| compound | system | functional | remark | result |
|---|---|---|---|---|
| bare Ru(0001) | reaction HfCp2Cl2 → C10H9Cl2Hf* + H* (by C-H scission; HfCp2Cl2 = dichlorobis(cyclopentadienyl)hafnium) at a full inhibitor layer of acetylacetone (enol) (bound by Hacac → C5H7O2* + ½ H2; 2.5 per nm²), 1.57 nm² cell | rev-vdW-DF2//r2SCAN+rVV10 | not checked against measurements; an unconfirmed saddle; the inhibitors move aside, over an unknown barrier | transition-state level, with the zero of energy at the separated reactants 0.94 eV; activation barrier from the adsorbed state 1.77 eV; E<sub>TS</sub>(inhibited) − E<sub>TS</sub>(uninhibited), each at its best site 2.54 eV |
| amorphous SiO2 with 4.1 OH per nm² | reaction O-H* + Ru(EtCp)2 → O-Ru(EtCp)* + EtCpH (Ru(EtCp)2 = bis(ethylcyclopentadienyl)ruthenium) at a full inhibitor layer of trimethoxy(propyl)silane (bound by Si(nPr)(OMe)3 + H* → SiC5H13O2* + CH4O; 2.8 per nm²), less one molecule per cell,, 1.45 nm² cell | rev-vdW-DF2//r2SCAN+rVV10 | not checked against measurements; one patch of a glass that a learned potential made; the slab has a lower form | transition-state level, with the zero of energy at the separated reactants 1.62 eV; activation barrier from the adsorbed state 2.37 eV; reaction energy from the separated reactants to the adsorbed products 0.82 eV; net reaction energy with reactants and products at infinite separation 2.16 eV |
| OH-terminated amorphous Al<sub>2</sub>O<sub>3</sub> (7.2 OH nm⁻²) | reaction O-H* + WCl5 → O-WCl4* + HCl at a full inhibitor layer of acetic acid (bound by AcOH + OH* → C2H3O2* + H2O; 5.4 per nm²), 1.11 nm² surface unit cell | r2SCAN+rVV10 | not checked against measurements; a surface atom is drawn up, over an unknown barrier; an unconfirmed saddle; one patch of a glass that a learned potential made; other bonds change too; the reference layer relaxed to a lower form; the slab has a lower form | transition-state level, with the zero of energy at the separated reactants 1.52 eV; activation barrier from the adsorbed state 2.98 eV; E<sub>TS</sub>(inhibited) − E<sub>TS</sub>(uninhibited), each at its best site 2.93 eV |
| amorphous HfO2 with 6.7 OH per nm² | reaction [CH3O3S]* + Hf(NMe2)4 → NMe2* + [CH3O3S]Hf(NMe2)3* (Hf(NMe2)4 = tetrakis(dimethylamido)hafnium) at a full inhibitor layer of methanesulfonic acid (bound by MeSO3H + OH* → CH3SO3* + H2O; 4.2 per nm²), less one molecule per cell,, 1.19 nm² cell | ωB97M-V//r2SCAN+rVV10 | not checked against measurements; from a constrained structure, not a true saddle; one patch of a glass that a learned potential made; the reference layer relaxed to a lower form | transition-state level, with the zero of energy at the separated reactants -0.49 eV; activation barrier from the adsorbed state 0.52 eV |
| clean W(110) | reaction WCl5 → WCl4* + Cl* at a full inhibitor layer of acetic acid (bound by AcOH → C2H3O2* + ½ H2; 7.4 per nm²), less one molecule per cell,, 1.48 nm² surface unit cell | rev-vdW-DF2//r2SCAN+rVV10 | not checked against measurements; the inhibitors move aside, over an unknown barrier | transition-state level, with the zero of energy at the separated reactants 0.82 eV; reaction energy from the separated reactants to the adsorbed products -0.18 eV |
| clean Mo(110) | reaction Ru(EtCp)2 → Ru(EtCp)* + EtCp* (Ru(EtCp)2 = bis(ethylcyclopentadienyl)ruthenium) at a full inhibitor layer of aniline (bound by aniline → C6H6N* + ½ H2; 2.6 per nm²), 1.54 nm² surface unit cell | rev-vdW-DF2//r2SCAN+rVV10 | not checked against measurements; from a constrained structure, not a true saddle; its electronic state is in doubt | transition-state level, with the zero of energy at the separated reactants 6.07 eV; activation barrier from the adsorbed state 6.76 eV; E<sub>TS</sub>(inhibited) − E<sub>TS</sub>(uninhibited), each at its best site 8.24 eV |
| amorphous Si3N4 with 4.3 NH2 and 4.3 NH per nm² | reaction [C5H7O2]* + Mo(NtBu)2(NMe2)2 → NMe2* + [C5H7O2]Mo(NtBu)2(NMe2) (Mo(NtBu)2(NMe2)2 = bis(tert-butylimido)bis(dimethylamido)molybdenum) at a full inhibitor layer of acetylacetone (enol) (bound by Hacac + NH2* → C5H7O2* + NH3; 3.4 per nm²), 1.16 nm² cell | optB88-vdW//r2SCAN+rVV10 | not checked against measurements; from a constrained structure, not a true saddle; its edge-sharing tetrahedra may be unusually reactive; one patch of a glass that a learned potential made; the slab has a lower form | transition-state level, with the zero of energy at the separated reactants 4.48 eV |
| SiOCN (amorphous, 11 at% H, model formula Si<sub>40</sub>O<sub>40</sub>N<sub>18</sub>C<sub>10</sub>H<sub>14</sub>) | reaction Si-O + HF → Si-F + H-O of one molecule with one Si-O bond, lowest of all such bonds tested | r2SCAN on r2SCAN+rVV10 geometries | barely checked against measurements; the glass is a bond-switching model; probably about 0.2 eV too low, to judge by coupled cluster on molecules | transition-state energy relative to the gas-phase molecule and pristine glass 0.25 eV |
| clean Co(0001) | reaction Hf(NMe2)4 → Hf(NMe2)3* + NMe2* (Hf(NMe2)4 = tetrakis(dimethylamido)hafnium) at a full inhibitor layer of acetylacetone (enol) (bound by Hacac → C5H7O2* + ½ H2; 2.7 per nm²), 1.47 nm² surface unit cell | r2SCAN+rVV10 | not checked against measurements; a structure isn't fully relaxed; from a constrained structure, not a true saddle | transition-state level, with the zero of energy at the separated reactants 2.90 eV; activation barrier from the adsorbed state 3.66 eV |
| clean Cu(111) | reaction Hf(NMe2)4 → C8H23HfN4* + H* (by C-H scission; Hf(NMe2)4 = tetrakis(dimethylamido)hafnium) at a full inhibitor layer of iodoethane (bound by EtI → C2H5* + I*; 2.7 per nm²), 1.48 nm² surface unit cell | r2SCAN+rVV10 | not checked against measurements; the inhibitors move aside, over an unknown barrier | transition-state level, with the zero of energy at the separated reactants 0.12 eV; activation barrier from the adsorbed state 0.87 eV |
| hydroxylated monoclinic ZrO2(-111), with 4.5 bridging OH per nm² | reaction O-H* + SiMe2(NMe2)2 → O-SiMe2(NMe2)* + HNMe2 (SiMe2(NMe2)2 = bis(dimethylamino)dimethylsilane), 1.33 nm² cell | HSE06-D3(BJ)//r2SCAN+rVV10 | r2SCAN+rVV10 missed its lab check on barriers | transition-state level, with the zero of energy at the separated reactants -0.69 eV |
| amorphous TiO2 with 4.1 OH per nm² | reaction O-H* + MoO2(acac)2 → O-MoO2(acac)* + Hacac (MoO2(acac)2 = bis(acetylacetonato)dioxomolybdenum), 1.46 nm² cell | optB88-vdW//r2SCAN+rVV10 | r2SCAN+rVV10 missed its lab check on barriers; a lower path may exist; one patch of a glass that a learned potential made; the saddle may be that of another motion | transition-state level, with the zero of energy at the separated reactants -1.04 eV |